Computed values

Formula  Symmetry  System  Method  Electron affinity (EA) [eV]
(110) orthorhombic CGeSi2 surface  Fmm2, orthorhombic  6.5 Å thick layer  HSE06  4.5
Ba2GeO4  I4/mmm  (001) surface, 19.4 Å film  r²SCAN  0.5